Computed values

According to r²SCAN+rVV10, a silicon dangling bond with two O back-bonds and one Si back-bond near the SiO2/Si(110) interface (1.4 Å into the amorphous SiO2 from interface 1, total charge 0, reaction: Si-H + HF → Si-F + H2) (remark: one path at one site in one model; not checked against measurements) has a forward barrier of 1.45 eV. At the r2SCAN level, an unsaturated bond on a Ge atom bonded to three other Ge atoms, close to the interface of Al2O3 on Ge(001) (0.7 Å into the Ge from interface 1, the upper (001) face of Ge against Al2O3, total charge +1, reaction: among the atoms of Ge-H + H in a bond of the channel, a step that breaks Ge-Ge, Ge-H, Ge-O and Ge-H and forms Ge-Ge, Ge-O and O-H) (remark: one path at one site in one model; a more direct path may be much lower; the start is hardly a minimum; more than one step, with one saddle converged; not checked against measurements) shows a forward barrier of 0.02 eV.